CaGeN2 [I-42d], (110) surface by HSE06, as a correction to r2SCAN+rVV10 → HSE06 ionisation potential (IP) for the lowest-energy facet 4.95 eV, HSE06 electron affinity 0.69 eV
Ti5NbRh6(123) surface [Immm, No. 71] by the study of adsorption in BEEF-vdW (on RPBE's structures) → BEEF-vdW uncertainty in the adsorption energy of OH 0.21 eV, Bayesian error estimate σ for the adsorption energy of chlorine (BEEF-vdW) 0.15 eV, BEEF-vdW error estimate for the adsorption energy of Cl relative to that of OH 0.13 eV
Ni2CrTe3 [P63/mmc, No. 194] by r2SCAN+rVV10 → mass per unit volume 7.73 g/cm^3, energy relative to competing phases 76 meV/atom, cohesion energy 3.73 eV atom⁻¹, N(EF) 0.29 per eV per atom
GdCu6O8I [Fm-3m, No. 225] by r2SCAN+U → mass per unit volume 6.56 g/cm^3, energy relative to competing phases 44 meV/atom, N(EF) 0.21 per eV per atom
Fe4Al3 [I4/mmm, No. 139] by DFT (r2SCAN) → K0 146 GPa
Co3Be5(110) surface [Cmmm, No. 65], spin polarisation off by DFT (r2SCAN) → specific surface energy 3.02 J m-2
CaGa2P2 [P63/mmc, No. 194] by DFT (r2SCAN) → modulus of elasticity in shear 54 GPa, E 129 GPa
PrFeCo4 [P-6m2, No. 187] by DFT (r2SCAN) → mass per unit volume 8.17 g/cm^3, energy relative to competing phases 75 meV/atom, N(EF) 0.66 per eV per atom
Zr2ZnAs(11-2) surface [P21/m, No. 11] by DFT (r2SCAN) → electron work function 4.00 eV
K2Zn5As4 [Cmcm, No. 63] by DFT (r2SCAN) → modulus of elasticity in shear 28 GPa, E 71 GPa
stannite Cu2HgGeTe4(001) surface [I-42m, No. 121] by RPBE → hydrogen adsorption energy calculated with the RPBE functional 1.12 eV
NaBiO2 [C2/c, No. 15] by G₀W₀@r2SCAN → theoretical G0W0 band gap 2.40 eV
kesterite Cu2BeSnSe4 by DFT (r2SCAN) → r2SCAN high-frequency relative permittivity 10.91
CrNi14Ga [P4/mmm, No. 123] by DFT (r2SCAN) → K0 200 GPa
olivine-type LiScSiO4(101) surface by DFT (r2SCAN) → specific surface energy 1.16 J m-2
Bi2S [P-3m1] by r2SCAN+rVV10 → modulus of elasticity in shear 19 GPa, E 49 GPa
ordered Cd0.8Zn0.2S [I-4, No. 82] by hybrid DFT (HSE06) → theoretical Eg 2.27 eV
sylvite (KCl) by r2SCAN+rVV10 → mass per unit volume 2.04 g/cm^3, energy relative to competing phases -344 meV/atom, cohesion energy 3.41 eV atom⁻¹ [observed: density 1.984 g/cm³ (cubic, specific gravity), cohesive energy 154.6 kcal/mol]
Mn31MoN32 [I4/mmm, No. 139] by DFT (r2SCAN) → K0 207 GPa
Sr4Bi6O19 [I23, No. 197], O_{i} by DFT (r2SCAN) → V(host + one O atom) − V(host) 5.5 Å3, net spin moment change of the simulation cell after inserting one oxygen atom 1 μ_B
B3 BeTe by G₀W₀@r2SCAN (with r2SCAN's spin-orbit coupling added) → theoretical direct bandgap Eg,dir (G0W0 with SOC) 4.74 eV, theoretical minimum direct gap minus fundamental gap from G0W0 with spin-orbit coupling 1.80 eV
YAl7N8 [Cm, No. 8] by hybrid DFT (HSE06) → mass per unit volume 3.60 g/cm^3, energy relative to competing phases 150 meV/atom
Tl2HgSiTe4 [I-42m, No. 121] by DFT (r2SCAN) → formation energy per atom -0.27 eV atom⁻¹
B6As [R-3m] by DD-r2SCANH with spin-orbit coupling → theoretical Eg 3.56 eV [observed: band gap 3.2 eV]